DFT results

When the reaction F* + H* → HF (ligand's removal by adsorbed hydrogen; following HF → F* + H*) on clean (111) surface of Cu (0.88 nm² cell) is calculated with r2SCAN+rVV10 (remark: not checked against measurements), the reaction energy (to the separated products) is 0.74 eV, the reaction energy (to the adsorbed products, before desorption) is 0.54 eV and the desorption energy of the gaseous product is 0.20 eV.

We ran detailed balance with unit sticking on optB88-vdW//rev-vdW-DF2 on BF3 adsorbed on Ir(211) (remark: the same calculation in rev-vdW-DF2 missed its lab check on binding energies) and found that its log10 of the desorption rate constant in s⁻¹ (200 °C) is 11.7, its log10 of the desorption rate constant in s⁻¹ (300 °C) is 12.1 and its log10 of the desorption rate constant in s⁻¹ (400 °C) is 12.3.

When (111) cleavage with H occupying interstitial sites on the fracture plane in germanium (Fd-3m) (14.31 H per nm² or 2 per primitive cell of the plane, neutral cell, cut between atomic planes 2.46 Å apart, with H on the relaxed surface after cleaving) is calculated with r2SCAN, the Bader charge of H (the lower of its 2 distinct values) is -0.31 e, the Bader charge of H (the higher of its 2 distinct values) is -0.30 e, the shortest H-Ge distance is 1.543 Å and the height of H above the outermost host atom is 1.54 Å.

We ran r2SCAN on a Ga atom (with a share of the trapped electrons; neighbours O at 1.94, 1.96, 1.96 and 1.98 Å; nearest metal Ga at 2.58 Å; 1.76 Å from the defect) at an O vacancy (charge 0; the missing O was bonded to 2 Ga and 1 Zn; nearest metals Ga at 1.6 Å, Ga at 1.8 Å, Zn at 2.5 Å, Ga at 3.0 Å and Ga at 3.3 Å) in amorphous GaZnO_x (Ga/Zn = 5/1) (remark: a learned potential made the glass) and found that its gain of s electrons in the atom's sphere (relative to the same atom without the defect) is 0.06.

We ran ωB97M-V//r2SCAN+rVV10 on AlCl3 adsorbed on a free monolayer of MoS2, with one top S in 16 missing (coverage 0.72 per nm², intact) (remark: not checked against measurements) and found that its adsorption energy (against half a free Al2Cl6 molecule) is -0.23 eV.

We ran HSE06 on r2SCAN+rVV10 geometries on Gd-doped m-ZrO2 (P21/c), 6.25 cat% Gd, with 1.56% compensating O vacancies (clamped to the polar phase's (001) plane at -2% biaxial strain, in its own lowest orientation, one quasi-random Zr30Gd2O63 cell) (remark: not checked against measurements) and found that its energy relative to the polar Pca21 film is -31.0 meV per formula unit.

We ran PBEsol on Gd,Ge-codoped polar orthorhombic (Pca2_1) Hf0.5Zr0.5O2 with Gd on 12.5% and Ge on 6.25% of the cation sites and compensating vacancies on 3.12% of the O sites (stress-free, one quasi-random Hf13Zr13Gd4Ge2O62 cell) and found that its mean static permittivity (at fixed strain) is 25.0, its static permittivity along the long axis a (at fixed strain) is 22.1, its static permittivity along b (at fixed strain) is 26.1 and its static permittivity along the polar axis c (at fixed strain) is 26.7.

When [Ir(OH)3(H2O)3]+ in aqueous media (octahedral, doublet) is calculated with ωB97M-V/SMD//B3LYP-D4 with no outer waters, the intrinsic atomic orbital charge on Ir is 1.69 e, the mean intrinsic atomic orbital charge per hydroxide ligand is -0.47 e, the mean intrinsic atomic orbital charge per water ligand is 0.24 e, the intrinsic atomic orbital charge on the most positive H is 0.456 e and the spin population on Ir is 0.68.

When substitutional platinum on the aluminum site (Pt_Al) in nickel monoaluminide (Pm-3m) is calculated with r2SCAN + defect scattering theory (remark: not checked against measurements), the residual resistivity in the dilute limit is 5.99 μΩ cm per at.%.

We ran binary-encounter-Bethe (BEB) theory on Hartree-Fock orbitals with an ωB97M-V threshold on gaseous Mo(OAc)3 (name: tris(acetato)molybdenum) (remark: not checked against measurements; Hartree-Fock's electronic state may differ from DFT's) and found that its peak total electron-impact ionization cross section is 24.0 Å² and its electron energy at the peak of the ionization cross section is 92 eV.

When interstitial Si in 4H-SiC (P63mc) (net spin 0 μB at charge +4 and 1 μB at charge +3, in a metastable form at charge +4) is calculated with HISS (remark: one charge is never the lowest (negative U); an unsure charge correction; such values missed their lab check), the relaxation energy (charge +4, from the geometry of charge +3) is 0.38 eV, the Huang Rhys factor (charge +4, from the geometry of charge +3) is 6.8, the effective phonon energy (charge +4, along the +4/+3 configuration coordinate) is 48 meV, the relaxation energy (charge +3, from the geometry of charge +4) is 0.42 eV, the Huang Rhys factor (charge +3, from the geometry of charge +4) is 7.0 and the effective phonon energy (charge +3, along the +4/+3 configuration coordinate) is 52 meV.

We ran rev-vdW-DF2 on AlH2(N(CH3)3)(ads) → AlH2(ads) + N(CH3)3(ads) on Al3Sc(111) (Al/Sc-terminated) and found that its Al-N distance in the transition state (breaking bond) is 3.46 Å, its magnitude of the transition state's imaginary frequency (rigid slab) is 50 cm-1, its net Bader charge on the adsorbate in the transition state is -0.26 e and its zero-point correction to the forward barrier is -0.07 eV.

We ran r2SCAN+rVV10 on hexagonal 2H-MoSe2 (P63/mmc) with Mo sites 2% occupied by Ta (3.2×10²⁰ dopants/cm³) (bulk layered crystal, periodic array of neutral dopants, at the undoped r2SCAN+rVV10 lattice) (remark: not checked against measurements) and found that its mean linear lattice strain if the cell were freed is -0.024 %, its lattice strain along c if the cell were freed is -0.402 %, its lattice strain perpendicular to c if the cell were freed is 0.165 %, its linear lattice strain per dopant density is -0.74 Å³ and its computed change in the band gap from the dopants' lattice strain alone is -0.023 eV.

When wurtzite GaN with Ca on 8.33% of the cation sites and Zr on 8.33% of the cation sites ((0001) film at 0% biaxial strain, one quasi-random Ga40Ca4Zr4N48 cell, single domain) is calculated with r2SCAN (remark: the same calculation in r2SCAN+rVV10 missed its lab check), the piezoelectric constant d33,f of a clamped film (along its normal) is 3.65 pm/V.

We ran LDA on Cd-doped m-Hf0.5Zr0.5O2 (P21/c), 3.12 cat% Cd, with 1.56% compensating O vacancies (stress-free, one quasi-random Zr16Hf15CdO63 cell) and found that its mean static permittivity (at fixed strain) is 18.3, its lowest principal static permittivity (at fixed strain) is 15.1, its middle principal static permittivity (at fixed strain) is 19.2 and its highest principal static permittivity (at fixed strain) is 20.6.

We ran HSE06 (relaxed in HSE06) on hydrogen interstitial (H_i) in amorphous In-Zn oxide with In:Zn = 5:1 (174-atom sample no. 4) (remark: a learned potential made the glass; the activation energy is too high, to judge by measurements) and found that its long-range migration barrier from the deepest site (charge +1) is 1.51 eV.

We ran ωB97M-V/SMD//B3LYP-D4 with no outer waters on [MoOCl(OH)2(H2O)2] in aqueous solution (distorted octahedral, doublet) and found that its Wiberg bond order from Mo to Cl is 0.56, its Wiberg bond order from Mo to oxo is 1.89, its lowest Wiberg bond order from Mo to hydroxide is 0.73, its highest Wiberg bond order from Mo to hydroxide is 0.78, its lowest Wiberg bond order from Mo to water is 0.17 and its highest Wiberg bond order from Mo to water is 0.28.

We ran r2SCAN on a boron–phosphorus defect pair (B_Si–P_Si) in beta-silicon nitride (charge 0, atom: N with 1 P at 1.63 Å, 1 Si at 1.76 Å and 1 B at 1.77 Å, 1.6 Å from the defect) and found that its Bader charge of N (ground state) is -2.14 e and its change in the Bader charge of N (from the perfect crystal) is 0.17 e.

When the etch step *AlF + *F → AlF2(g) (the Al is an adatom, and takes F from the terrace) on Al(111) with 0.9 F/nm² on the terrace (1.10 nm² cell) is calculated with r2SCAN+rVV10 (remark: not checked against measurements; the saddle may be that of another motion), the activation barrier (from the start of the path) is 0.04 eV and the reverse barrier (from the adsorbed products) is 0.63 eV.

We ran r2SCAN+rVV10 on the reaction HCl(g) → Cl(surface) + 1/2 H2(g) on initially bare cubic TaN(100), after adsorbing 2.6 Cl per nm² (0.77 nm² cell) (remark: not checked against measurements; the starting surface has a lower form) and found that its mean reaction energy (from zero up to this coverage) is -2.12 eV.

We ran ωB97M-V//ωB97X-D3(BJ) on the gas-phase dissociative electron attachment e⁻ + BMe2(OMe) → BMe2⁻ + OCH3 (remark: not checked against measurements) and found that its thermochemical threshold energy at 0 K is 5.80 eV.

We ran HSE06 (partly with r2SCAN force constants) + T-matrix and Boltzmann transport on substitutional zinc on the gallium site (Zn_Ga) in zinc-blende gallium antimonide (F-43m) (charge -1, no free-carrier scattering, 1e20 defects/cm³) (remark: the same calculation in r2SCAN missed its lab check on dopants that give free carriers; the defect's scattering is probably a little low) and found that its reduction of the lattice thermal conductivity at 300 K is 12 % and its added thermal resistivity at 300 K is 3.2 m K/kW.

When the non-symmetric 59° grain boundary on (-3 1 7)_1/(0 0 -1)_2 in NiSi of the MnP type is calculated with PBEsol (remark: not checked against measurements; a lower structure may exist), the grain boundary energy is 1.19 J/m².

When the reaction Rh(C2H4)(Cp)* → Rh(C2H4)* + (Cp)* on Rh(211) is calculated with rev-vdW-DF2 (remark: this method puts whole depositions too far uphill), the reaction energy (each species adsorbed separately) is -0.62 eV.